First-principles data

ordered AlSb₀.₈₇₅As₀.₁₂₅ in Fmm2, orthorhombic; r2SCAN+D3(BJ) (remark: doubtful: it includes the strain energy of another functional's geometry); formation enthalpy: -0.3 eV per atom